Calculated properties

formula & case & method & remark & result \\
\hline
amorphous In-Zn oxide (In:Zn = 1:1) & O atom (bonded to 1 In and 2 Zn; 3.64 Å from the defect) at an O vacancy holding one H (charge +1; as H on metal; the missing O was bonded to 1 In and 2 Zn; nearest metals Zn at 1.7 Å, Zn at 1.9 Å, In at 2.2 Å, Zn at 3.3 Å and Zn at 3.5 Å) & LAK on r2SCAN geometries & such values missed their lab check; a learned potential made the glass & ¹⁷O quadrupole coupling C_Q (eQV_zz/h) 4.31 MHz \\
non-crystalline In-Ga oxide of metal composition In:Ga = 3:1 & H atom (neighbours In at 1.92 Å (which has 5 O), In at 2.07 Å (6 O); nearest O at 2.55 and 2.62 Å) at an O vacancy holding two H (charge +2; as one H on metal and a hydroxyl; the missing O was bonded to 3 In and 1 Ga; nearest metals In at 2.1 Å, Ga at 2.2 Å, In at 2.2 Å, In at 2.5 Å and In at 3.4 Å) & r2SCAN meta-GGA & such values missed their lab check, which had only other elements; a learned potential made the glass & ²H quadrupole coupling C_Q (eQV_zz/h) 0.031 MHz; EFG asymmetry parameter η 0.70 \\
Zn on one N site 4.3 Å below the TiN(100) surface & - & r2SCAN+rVV10 on rescaled rev-vdW-DF2 geometries & the same calculation in rev-vdW-DF2 missed its lab check on pure metals & substitutional formation energy of Zn on the N site relative to bulk Zn and NH$_{3}$(g) − 3/2 H$_{2}$ 6.72 eV \\
zeta-Nb$_{2}$O$_{5}$ & interstitial gold (Au$_\text{i}$) & HSE06 hybrid DFT & a lower state may be missing; spin-orbit coupling matters here, and is left out; less sure for a partly filled d or f shell; the host's gap is unsure; this method missed its lab check & (1+/3+) charge transition level above the VBM 1.84 eV; (1+/3+) charge transition level below the CBM 2.24 eV \\